## IrSn4 (space group P4/nbm)
GGA-PBEsol results
reflectance at 589 nm: 61.55 %
refractive index at 589 nm: 3.520
extinction coefficient at 589 nm: 4.024
refractive index at 193 nm: 0.777
extinction coefficient at 193 nm: 2.420